KPtC6Sb2 in P3m1, #156 by r2SCAN => energy of formation -0.2 eV per atom
FeZrS in F-43m by r2SCAN => energy of formation -0.5 eV per atom
LiY3SiSe6S in P2_1, #4 by r²SCAN+rVV10 => energy of formation -1.7 eV per atom
La2NiGeP in P63/mmc by PBEsol => energy of formation -1.0 eV per atom